Calculated properties

gaseous Cr(C6H6)(CO)2, name: (benzene)dicarbonylchromium / ωB97M-V//ωB97X-D3(BJ) / Cr 3d share of the extra electron's orbital in the relaxed anion: 56 % / C 2p share of the extra electron's orbital in the relaxed anion: 25 % / O 2p share of the extra electron's orbital in the relaxed anion: 15 % / root-mean-square radius of the extra electron's orbital in the relaxed anion: 1.7 Å